BiAgF$_{4}$ (P4/mmm, no. 123) by r2SCAN => calculated bandgap 2.3 eV
RhLaGe (P6$_{3}$/mmc, no. 194), (11$\bar{2}$0) surface, 6.4 Å film by PBEsol => N(E) within ~0.2 eV of E$_{F}$ 1.070 states/eV per atom
In$_{2}$Zn$_{2}$YLa (P$\bar{3}$m1, no. 164), (11$\bar{2}$0) surface, 7.0 Å film by AM05 (remark: doubtful: it includes the strain energy of another functional's geometry) => surface energy 1.3 J m⁻²
Mo3NiB3 (Cmcm), Nb substituting for Mo (15-fold site), 1 in 18 by r²SCAN+rVV10 => N(E) within ~0.4 eV of E$_{F}$ 0.355 states/eV per atom
Sn$_{4}$IrRh$_{3}$Ba$_{2}$ (P$\bar{4}$m2, no. 115) by PBEsol => N(E) within ~0.4 eV of E$_{F}$ 0.626 states/eV per atom
Sn2PtS2Se4 (P3m1), neutral Se vacancy (site 2 of 4), 36-atom cell by r²SCAN+rVV10 => average outward breathing displacement of the defect's nearest neighbours 0.001 angstrom, maximum host-atom displacement 0.587 angstrom
Cu$_{3}$Ag (C2/m, no. 12), Pd$_\text{Cu}$ center (next to 4 Ag and 8 Cu), 3.7% Pd by r2SCAN => N(E) within ~0.4 eV of E$_{F}$ 0.288 states/eV per atom
ZnEuSbF, thin film exposing the (100) face, about 8 Å thick, with P for the outermost Sb by HSE06 => CBM depth below vacuum 1.8 eV